[PBEsol] CrMoN3F3 in Cm, no. 8: ⟨dNN⟩ (Cr site, 6-fold coordination) = 1.918 Å
[PBEsol] LiCrSSe in Cm, no. 8: ⟨dNN⟩ (Cr site, 6-fold coordination) = 2.446 Å
[PBE] Cr3NbN4 in P4/mmm, no. 123, cell parameters taken from Ti3NbN4: ⟨dNN⟩ (Cr site, 6-fold coordination) = 2.142 Å
[PBE] CrSe2O6 in P21/c: ⟨dNN⟩ (Cr site, 6-fold coordination) = 1.923 Å